Simulation summary

- Cd4PbSe5 (No. 44): HSE ρ_calc 5.642 g/cm3, nearest-neighbor distance averaged over all atoms 2.688 Å, lattice constant a 4.381 Å, lattice constant b 22.65 Å, c lattice constant 6.239 Å, mean Se-site bond distance (CN = 4) 2.726 Å
- anatase-type SnO2 (I41/amd): r²SCAN ρ_calc 6.102 g/cm3, nearest-neighbor distance averaged over all atoms 2.058 Å, lattice constant a 4.005 Å, c lattice constant 10.23 Å, shortest interatomic distance involving Sn 2.058 Å; vs measured: SnO2 (P42/mnm): density 7 g/cm³ (288 to 298 K)
- HfPtS6Sn (No. 163): r2SCAN+rVV10 ρ_calc 5.724 g/cm3, nearest-neighbor distance averaged over all atoms 2.442 Å, lattice constant a 6.204 Å, c lattice constant 11.92 Å
- YMnCoGe2 (I-4m2): GGA-PBEsol ρ_calc 7.319 g/cm3, nearest-neighbor distance averaged over all atoms 2.493 Å, lattice constant a 3.912 Å, c lattice constant 10.32 Å, mean Co-site bond distance (CN = 4) 2.356 Å
- Mn2InGa (P4/mmm): GGA-PBEsol (remark: doubtful) ρ_calc 8.377 g/cm3
- Hf8W (No. 139): GGA-PBEsol ρ_calc 14.37 g/cm3, nearest-neighbor distance averaged over all atoms 2.903 Å, lattice constant a 10.56 Å, c lattice constant 3.342 Å, mean first-shell distance ⟨R⟩ for the Hf site 3.146 Å
- C9Si7 (No. 156): r²SCAN ρ_calc 3.085 g/cm3, nearest-neighbor distance averaged over all atoms 1.761 Å, lattice constant a 2.784 Å, c lattice constant 24.43 Å, mean C-site bond distance (CN = 4) 1.724 Å
- In2O (R-3m): r2SCAN+D3(BJ) ρ_calc 6.859 g/cm3, nearest-neighbor distance averaged over all atoms 2.410 Å, lattice constant a 3.172 Å, c lattice constant 40.95 Å, mean In-site bond distance (CN = 3) 2.413 Å; vs measured: In2O (phase not stated): density 6.99 g/cm³
- Au5Ni4 (No. 12): GGA-PBEsol ρ_calc 15.94 g/cm3, nearest-neighbor distance averaged over all atoms 2.642 Å, lattice constant a 8.757 Å, lattice constant b 3.683 Å, c lattice constant 8.292 Å, conventional unit cell angle β 108.2 degrees
- Pb3SnSeTe2S (C2): HSE ρ_calc 7.336 g/cm3, nearest-neighbor distance averaged over all atoms 2.945 Å, lattice constant a 8.804 Å, lattice constant b 18.15 Å, c lattice constant 7.659 Å, conventional unit cell angle β 125.1 degrees
- ordered ZnSe0.5S0.5 (No. 26): HSE ρ_calc 4.668 g/cm3, nearest-neighbor distance averaged over all atoms 2.380 Å, lattice constant a 3.928 Å, lattice constant b 6.804 Å, c lattice constant 6.437 Å, mean Zn-site bond distance (CN = 4) 2.409 Å
- Al6Hf10N (No. 162): r²SCAN ρ_calc 10.26 g/cm3, nearest-neighbor distance averaged over all atoms 2.603 Å, lattice constant a 8.050 Å, c lattice constant 5.654 Å, mean Al-site bond distance (CN = 12) 3.018 Å
- silicon tetrahydride (SiH4) (No. 217), (111)-plane biaxial strain: -0.8%: HSE06+D3 ρ_calc 0.769 g/cm3, nearest-neighbor distance averaged over all atoms 1.480 Å, shortest center-to-vertex distance in the H coordination polyhedron 1.480 Å, largest H–ligand distance in the first coordination shell 1.481 Å
- face-centered cubic zirconium: GGA-PBEsol ρ_calc 6.804 g/cm3, nearest-neighbor distance averaged over all atoms 3.158 Å, lattice constant a 4.466 Å; vs measured: Zr (hexagonal, P63/mmc): density 6.49 g/cm³
- rock-salt zirconium(IV) carbide (No. 225): GGA-PBEsol ρ_calc 6.740 g/cm3, nearest-neighbor distance averaged over all atoms 2.334 Å, lattice constant a 4.668 Å, mean Zr-site bond distance (CN = 6) 2.334 Å; vs measured: density 6.63 g/cm³ (NaCl type, theoretical density), a = 4.686 Å (NaCl type (B1))
- AuCs2F6Rh (No. 225): HSE ρ_calc 6.223 g/cm3, nearest-neighbor distance averaged over all atoms 2.284 Å, lattice constant a 8.985 Å, mean Au-site bond distance (CN = 6) 2.497 Å
- ordered Mg0.5Cd0.5B2 (No. 51): r²SCAN ρ_calc 4.815 g/cm3, nearest-neighbor distance averaged over all atoms 2.035 Å
- HfO6Sc2Zn (No. 187): r²SCAN ρ_calc 5.851 g/cm3, nearest-neighbor distance averaged over all atoms 2.020 Å, lattice constant a 3.477 Å, c lattice constant 11.65 Å, mean Zn-site bond distance (CN = 3) 2.007 Å
- trinickel tetrasulfide (Ni3S4) (No. 12): r²SCAN ρ_calc 5.039 g/cm3, nearest-neighbor distance averaged over all atoms 2.276 Å, lattice constant a 11.67 Å, lattice constant b 3.408 Å, c lattice constant 5.774 Å, conventional unit cell angle β 119.1 degrees; vs measured: Ni3S4 (Fd-3m): density 4.7 g/cm³
- OSnTi2 (No. 194): r²SCAN ρ_calc 6.512 g/cm3, nearest-neighbor distance averaged over all atoms 2.317 Å, lattice constant a 3.244 Å, c lattice constant 12.90 Å, mean O-site bond distance (CN = 6) 2.118 Å
- CdHgSn2S4 (I-42m): r²SCAN ρ_calc 4.746 g/cm3, nearest-neighbor distance averaged over all atoms 2.627 Å, lattice constant a 6.096 Å, c lattice constant 12.78 Å, mean Sn-site bond distance (CN = 4) 2.793 Å
- GaPb3Pd2 (No. 42): GGA-PBEsol ρ_calc 11.76 g/cm3, nearest-neighbor distance averaged over all atoms 2.835 Å, lattice constant a 5.727 Å, lattice constant b 9.282 Å, c lattice constant 9.607 Å, mean Ga-site bond distance (CN = 15) 3.310 Å
- AlMn2Pd3 (No. 99), spins antiparallel between neighbouring (110) planes: GGA-PBEsol ρ_calc 8.839 g/cm3, nearest-neighbor distance averaged over all atoms 2.573 Å
- SrAu2In2 (P4/nmm): r²SCAN ρ_calc 9.443 g/cm3, nearest-neighbor distance averaged over all atoms 2.908 Å, lattice constant a 4.730 Å, c lattice constant 11.18 Å, mean first-shell distance ⟨R⟩ for the In site 2.764 Å